According to r2SCAN meta-GGA, the (001) surface of Rb2UO2Cl4·2H2O [P-1] (ending in OH over ClH) has a theoretical gap at face of 2.60 eV.
At the r2SCAN meta-GGA level, the (010) surface plane of BiLuO₄ [C2/c] (2 O termination above Lu) shows a theoretical gap at face of 0.99 eV.
According to r2SCAN meta-GGA, the (110) surface plane of NbGdO₄ [C2/c] (GdO termination above O) has a theoretical gap at face of 4.02 eV.
According to r2SCAN meta-GGA, the (010) surface of BaTi2O5 [C2/m] (ending in BaTi2O5 over BaTi2O5) has a theoretical gap at face of 1.94 eV.
According to r2SCAN+rVV10, the (010) surface plane of InAsSe₃ [Cmc2₁] (Se termination above Se and As) has a theoretical gap at face of 0.95 eV.
According to r2SCAN meta-GGA, the (111̄) surface plane of RuBiO₄ [C2/c] (O termination above half a layer of Bi and O) has a theoretical gap at face of 0.31 eV.
At the r2SCAN+rVV10 level, the (010) surface plane of InCuTeS [Cc] (InTe termination above S) shows a theoretical gap at face of 0.47 eV.
According to r2SCAN meta-GGA, the (001) surface plane of V₂Zn₂O₇ [P1̄] (O termination above O and Zn) has a theoretical gap at face of 2.43 eV.
According to r2SCAN meta-GGA, the (101) surface plane of Gd2S3-type Y₂O₃ [Pnma] (Y termination above O) has a theoretical gap at face of 3.30 eV.
At the r2SCAN meta-GGA level, the (101) surface plane of Mn₂MgSe₃ [Immm] (MnSe termination above MgSe) shows a theoretical gap at face of 1.69 eV.
According to r2SCAN+rVV10, the (100) surface plane of TeF₄ [P2₁2₁2₁] (F termination above F and TeF) has a theoretical gap at face of 4.53 eV.
According to r2SCAN+rVV10, the (133) surface of SeS [Fddd] (ending in SeS over SeS and SeS) has a theoretical gap at face of 1.30 eV.